In6Sc5 [Immm]
functional: DFT (PBEsol)
ΔH_f: -0.42 eV per atom

Al3Ga12YP16 [I-43m]
functional: r²SCANh
ΔH_f: -0.60 eV per atom

Nb2Au3 [I4/mmm]
functional: DFT (r2SCAN)
ΔH_f: -0.06 eV per atom

MnReF6 [R-3]
functional: r²SCAN+rVV10
ΔH_f: -2.57 eV per atom